* Li5InO4 in P2/m: TPSS energy of formation -1.83 eV/atom